Computed values

| Crystal | Case | Functional | Remark | Energy change on reaction, starting from the free gas and the gas-free glass (negative when favoured) [eV] |
|---|---|---|---|---|
| amorphous silicon oxycarbide with 9% C and no H (modelled as Si42C10O64) | reaction Si-C + H2O → Si-OH + H-C of one molecule with one Si-C bond, at one 1.89 Å bond picked as typical, with the attacked Si bonded to 2 O and 2 C, and the leaving C to 4 Si at angles of 84°, 103° and 112° to the bond | PBE0-D3(BJ) on r2SCAN+rVV10 geometries | the same calculation in r2SCAN+rVV10 missed its lab check on reaction energies; the glass is a bond-switching model | -0.17 |